Simulation summary

H-terminated Ge(111) (one H per surface Ge atom), etch step (*Ge)GeCl3 → *GeCl + GeCl2(g) (GeCl2 leaving; once the site has reacted with 2 HCl), computational cell spanning 1.25 nm² in the surface plane by r2SCAN+rVV10 (remark: this method missed its lab check on barriers) -> activation barrier 0.96 eV, overall barrier (largest rise from any state to a later one, desorption included) 0.97 eV